Crystal, Symmetry, System, Functional, Lowest zone-center optical phonon frequency (negative if imaginary) [1/cm]
orthorhombic TiMo5, "Cmmm, no. 65", -, r2SCAN meta-GGA, 145.4
tetragonal CsAgPo, "P4/nmm, no. 129", (001) in-plane biaxial strain of +2%, CAM-B3LYP+SOC, 25.40